- Al impurity at the fcc Cu Σ9[1-10](111)/(-1-15) asymmetric tilt grain boundary, substitutional at a Cu site 3.2 Å from the GB plane, one solute per 1.00 nm²: r2SCAN (remark: this method missed its lab check) segregation energy relative to a substitutional site in bulk Cu (negative = favorable segregation) -0.03 eV